Simulation summary

[G0W0@ωB97X-D3(BJ)//ωB97X-D3(BJ)] gaseous CoF(CO)3, name: tricarbonylfluorocobalt (remark: not checked against measurements; a ground state's spin is unsure): binding energy of occupied level 13 counted down from the HOMO, degenerate levels counted once = 20.0 eV, binding energy of occupied level 14 counted down from the HOMO, degenerate levels counted once = 20.3 eV, binding energy of occupied level 15 counted down from the HOMO, degenerate levels counted once = 33.0 eV, binding energy of occupied level 16 counted down from the HOMO, degenerate levels counted once = 36.2 eV